Computed values

[DFT (r2SCAN)] Hf₃Si₅ (P6̄2m): formation energy = -0.44 eV per atom
[hybrid DFT (HSE06)] SnPbSi₂ (R3m): formation energy = 0.32 eV per atom
[DFT (PBEsol)] ordered SrSi₁.₅Ge₀.₅ (Pmm2): formation energy = -0.40 eV per atom
[SCAN+rVV10] Ag₃PO₄ (I4̄2m): formation energy = -1.25 eV per atom [measured: Ag3PO4 (cubic, P-43n): formation enthalpy = -990 kJ/mol (298 K)]
[MS-B86bl] La3ZnIn2 (P4/mmm): formation energy = -0.49 eV per atom
[hybrid DFT (HSE06)] InBi₂Te (P1̄) (remark: doubtful: it includes the strain energy of another functional's geometry): formation energy = -0.13 eV per atom
[MS1] RbRhSe₂ (R3m): formation energy = -0.76 eV per atom
[PET-OMat-S (machine-learned potential)] BaAu₂SiSe₂Te₂ (C2): formation energy = -0.64 eV per atom
[DFT (r2SCAN)] Y2Ir2Cd (Immm): formation energy = -0.77 eV per atom
[DFT (PBEsol)] ordered InAs₀.₇₅Sb₀.₂₅ (R3m): formation energy = -0.15 eV per atom
[DFT (PBEsol)] LaPd₄Zn₂ (I4/mmm): formation energy = -0.62 eV per atom
[DFT (PBEsol)] Rb₂TeBr₄I₂ (I4/m): formation energy = -1.13 eV per atom
[DFT (r2SCAN)] Mo3NbN4 (I4/mmm): formation energy = -0.36 eV per atom
[DFT (r2SCAN)] AgF₂H (P6₃/mmc): formation energy = -1.40 eV per atom
[DFT (r2SCAN)] Al₃InN₂PAs (Cm): formation energy = -0.45 eV per atom
[PET-MAD-S 1.6 (machine-learned potential)] MgTiF₆ (R3̄): formation energy = -3.79 eV per atom
[DFT (PBEsol)] GaIn₃P₃Sb (Cm): formation energy = -0.12 eV per atom
[BLYP] CaPtIn2 (Cmcm) (remark: doubtful: it includes the strain energy of another functional's geometry): formation energy = -0.69 eV per atom
[hybrid DFT (HSE06)] Li₂MgC₂O₆ (R3̄m): formation energy = -1.92 eV per atom
[hybrid DFT (HSE06)] TiVW2N4 (Pmm2) (remark: doubtful: it includes the strain energy of another functional's geometry): formation energy = -0.83 eV per atom
[hybrid DFT (HSE06)] Cu₂MnGeSe₄ (I4̄2m): formation energy = -0.54 eV per atom
[DFT (PBEsol)] TiNbAlC (P3̄m1): formation energy = -0.68 eV per atom
[DFT (r2SCAN)] PdIn₂ (P4/nmm): formation energy = -0.31 eV per atom
[SevenNet-0 (machine-learned potential)] MoRh2 (P63/mmc): formation energy = -0.23 eV per atom